DFT results

N-for-O substitution in amorphous Ga-Zn oxide with 1 Ga to every 1 Zn, O site with Ga–O = 1.80 Å and Zn–O = 1.85, 1.96 Å before defect formation
functional: HISS
remark: a learned potential made the glass; not checked against measurements, and a related check on crystals missed; a single hole may be bound too weakly; one site in one model
donor ionization energy (0/+): 2.08 eV
Ec − ε(−/0): 1.26 eV
ε(0/+) − Ev: 1.91 eV
acceptor ionization energy (−/0): 2.73 eV

amorphous Ga2O3, Ga atom (neighbours O at 1.84, 1.89, 1.93, 2.03 and 2.07 Å; nearest metal Ga at 2.91 Å; 5.22 Å from the defect) at an O vacancy (charge +1; the missing O was bonded to 3 Ga; nearest metals Ga at 1.9 Å, Ga at 2.2 Å, Ga at 2.6 Å, Ga at 2.7 Å and Ga at 2.9 Å)
functional: r²SCAN
remark: not checked against measurements; a learned potential made the glass; this method's Ga and In couplings were 30 to 70% too small in two measured radicals; the isotropic part lacks core polarization; this form is never the stable one in HSE06
isotropic average Tr(A)/3 of the ⁶⁹Ga hyperfine tensor: 53.7 MHz
principal ⁶⁹Ga hyperfine coupling constant of smallest magnitude: 52.6 MHz
⁶⁹Ga hyperfine tensor eigenvalue of second-largest magnitude: 52.8 MHz
principal value of A(⁶⁹Ga) with the largest magnitude: 55.6 MHz

gas-phase dissociation Zn(OSiMe3)2⁻ → Zn(OSiMe3)⁻ + OSiMe3
functional: ωB97M-V//ωB97X-D3(BJ)
remark: not checked against measurements
0 K dissociation energy: 3.20 eV

amorphous In-Ga mixed oxide with a molar In-to-Ga ratio of 3:1, In atom (bonded to 6 O; 3.49 Å from the defect) at interstitial H (charge -1; as H on metal; nearest metals In at 1.8 Å, In at 1.9 Å, Ga at 2.8 Å, Ga at 3.2 Å and In at 3.5 Å)
functional: LAK on r2SCAN geometries
remark: such values missed their lab check, which had only other elements; a learned potential made the glass; usually not the lowest form at this charge; the sign means little, as η is near 1
¹¹⁵In quadrupole coupling C_Q (eQV_zz/h): -232 MHz

H-terminated Si(110), reaction SnCl4(g) + H* → SnCl3* + HCl(g) (exchange with a surface group; the two bonds swap partners) at a surface Si atom, lateral cell area of 1.25 nm²
functional: HSE06-D3(BJ)//r2SCAN+rVV10 with a ωB97M-V cluster correction
remark: not checked against measurements
forward reaction barrier from the adsorbed state: 2.20 eV
ETS − E(separated reactants): 1.76 eV
reverse reaction barrier relative to the adsorbed product state: 2.19 eV
overall kinetic barrier for reaction and desorption (largest cumulative climb between any state and a later one): 2.20 eV

the reaction cyclo[C(CH3)CH2CH2CH2CH2]* → cyclo[C(CH3)CH2CH2CH2CH]* + H* on Si-terminated PtSi(011) (axes b < a < c)
functional: harmonic transition-state theory on optB88-vdW//rev-vdW-DF2
remark: the same calculation in rev-vdW-DF2 missed its lab check on barriers
log10(k1/s⁻¹), forward step, T = 200 °C: 1.7
log10(k1/s⁻¹), forward step, T = 300 °C: 3.7
log10(k1/s⁻¹), forward step, T = 400 °C: 5.2
common logarithm of the rate constant of the back reaction in s⁻¹ per site, at 300 °C and unit coverages: 0.9

amorphous In-Zn mixed oxide with a molar In-to-Zn ratio of 1:1, O atom (neighbours Zn at 1.90 Å (which has 4 O), Zn at 1.96 Å (4 O), In at 2.18 Å (5 O), In at 2.44 Å (6 O); 1.56 Å from the defect) at an O vacancy (charge +2; the missing O was bonded to 3 In and 2 Zn; nearest metals In at 2.0 Å, In at 2.4 Å, Zn at 2.5 Å, Zn at 2.7 Å and In at 2.7 Å)
functional: LAK ΔSCF on r2SCAN geometries
remark: not checked against measurements; a learned potential made the glass; without the cell's charged background, about 0.2 eV higher per unit of positive charge
XPS chemical shift ΔEb of the O 1s level relative to its mean in the defect-free film: 0.20 eV

gaseous Sn(triaz)2, triaz: 1,3-diisopropyltriazenido
functional: PBE0-D3(BJ)
shortest centre–ligand Sn–N bond length: 2.200 Å
r_max(Sn–N), central atom to ligand: 2.390 Å
central Sn atomic charge from intrinsic atomic orbitals: 0.58 e
QTAIM charge on the central Sn: 1.23 e

N-for-O substitution in amorphous In-Zn oxide with 2 In to every 1 Zn, O site originally coordinated by two Zn at 1.96 and 2.04 Å and two In at 2.13 and 2.20 Å
functional: HSE06
remark: a learned potential made the glass; not checked against measurements, and a related check on crystals missed; a single hole may be bound too weakly; one site in one model
effective U of the defect: -0.16 eV

cubic Fe (Im-3m), cleavage fracture on a (110) plane decorated with Ge_Fe substitutional defects, 4.55 Ge atoms/nm² (1 per 4 primitive surface cells), charge-neutral supercell, cleaved between atomic layers 1.97 Å apart, Ge on the relaxed cleavage surface
functional: PBEsol
q_Bader(Ge): -0.22 e
d_min(Ge-Fe): 2.427 Å
height h_Ge above the highest host surface atom: 0.25 Å
Ge site moment, m(Ge): 0.12 Bohr magnetons

isolated neutral B–V diatomic system, state: lowest found, energy reference: free atoms
functional: scalar-relativistic LDA
remark: not checked against measurements
potential energy of interaction with the atoms 0.35 Å apart: 728.3 eV
potential energy of interaction with the atoms 0.4 Å apart: 520.4 eV
potential energy of interaction with the atoms 0.45 Å apart: 384.4 eV
potential energy of interaction with the atoms 0.5 Å apart: 289.8 eV
potential energy of interaction with the atoms 0.6 Å apart: 165.7 eV
potential energy of interaction with the atoms 0.7 Å apart: 92.34 eV

bare (0001) face of ruthenium, tricarbonyl(1,3-cyclohexadiene)ruthenium adsorbed on a full inhibitor layer of acetylacetone (enol) (bound by Hacac → C5H7O2* + ½ H2; 2.5 per nm²), less one molecule per cell,, slab cell with a surface area of 1.57 nm²
functional: transition-state theory on rev-vdW-DF2//r2SCAN+rVV10
remark: not checked against measurements; with estimated vibrations
activation energy for molecular desorption from the Arrhenius equation at 250 °C: 2.63 eV
common logarithm of k_des in s⁻¹ for the molecularly adsorbed species leaving intact at 150 °C: -10.5
common logarithm of k_des in s⁻¹ for the molecularly adsorbed species leaving intact at 250 °C: -4.5
common logarithm of k_des in s⁻¹ for the molecularly adsorbed species leaving intact at 350 °C: -0.4

the transition state for diffusion of H into the stepped Mo(321) surface, the most weakly bound atom of an adsorbed layer of 14.4 H atoms/nm² (8 per cell), with the others left on the surface, between its most stable site on the surface and that up to 2.15 Å deep
functional: rev-vdW-DF2
height of H relative to the top atomic plane of the clean surface: -1.13 Å
shortest H–Mo distance: 1.79 Å
distance between H and its nearest H neighbour in the adsorbed layer: 2.30 Å
Bader net atomic charge Q(H): -0.49 e

amorphous ZrSi2, melt-quenched, atoms at rest
functional: r2SCAN + Kubo-Greenwood on PBEsol geometries
remark: this method missed its lab check on glasses; such Si-rich glasses come out far too low; a learned potential made the glass
residual electrical resistivity: 160 μΩ cm

dehydrated a-SiO2 (strained, exposed Si sites, 1.4 free OH nm⁻²), C atom (bonded to 3 H and C) of intact adsorbed SiMe3(OEt), adsorbed at an areal density of 0.69/nm²
functional: PBEsol ΔSCF on r2SCAN+rVV10 geometries
remark: its lab check passed, but had no case like this; one small patch, and a learned potential made the glass; the surface is metastable, as it has a lower form
C 1s binding energy (referenced to the vacuum level of the adsorbate-free surface, calibrated to one measured line): 290.98 eV

amorphous InGaZnO4 quenched at 270 K/ps, In atom (bonded to 6 O; 2.92 Å from the defect) at interstitial H (charge -1; as a hydroxyl; nearest metals Zn at 2.6 Å, In at 2.7 Å, In at 2.7 Å, In at 2.7 Å and In at 2.9 Å)
functional: LAK on r2SCAN geometries
remark: such values missed their lab check, which had only other elements; a learned potential made the glass; it may ionize in a larger cell; metals trap two of the electrons, and in HSE06 such forms are almost never as stable as charge +1; the sign means little, as η is near 1
¹¹⁵In quadrupole coupling C_Q (eQV_zz/h): 272 MHz